Simulation summary

[PET-MAD, by classical dynamics] Na2SnTeO6 (P6322), element: Na, temperature: 600, vacancies: 2: log10 Na self-diffusivity (or upper limit) in MD simulations with a universal machine-learned force field at T = 600 K and 2% Na-site vacancy concentration = -5.94 cm²/s, log₁₀ σ_Na (ionic, 600 K, 2% of Na sites vacant, universal-potential MD, value or upper limit) = -0.94 S/cm, activation energy of sodium self-diffusion with 2% vacancies on the sodium sublattice from molecular dynamics with a universal machine-learning interatomic potential = 0.14 eV